First-principles data

Zr$_{12}$AlGaO$_{2}$ in #148 was studied in SevenNet-0 (machine-learned potential), where its elastic Debye temperature θ$_{D}$ equals 186.1 K. Within PET-OMat-S (machine-learned potential), Ga$_{4}$Bi$_{3}$SbS$_{8}$ in #166 is found to have an elastic Debye temperature θ$_{D}$ of 228.8 K.